DFT results

La-Ag-In compound La3Ag2In9 (space group Immm, #71) | DFT (r2SCAN) | interband ε2 at 0.5 eV: 64 | interband ε2 at 0.75 eV: 42 | interband ε2 at 1 eV: 35 | interband ε2 at 1.25 eV: 32 | interband ε2 at 1.5 eV: 33 | interband ε2 at 2 eV: 23